Calculated properties

r2SCAN+rVV10 predicts that a surface W atom (bonded to 10 W, and to W of the adsorbate; level with the adsorbate-free surface's top heavy atom) beside the adsorbed product of the step WF5* → WF4* + F* (earlier: WF6 dissociates at its bond to F) on bare W(110) surface (at a coverage of 0.88/nm²) (remark: the product may have lower forms) has a W-W bond length (min) of 2.66 Å, a d_max(W–W) of 3.27 Å and a bond length from surface W to adsorbate W of 2.51 Å.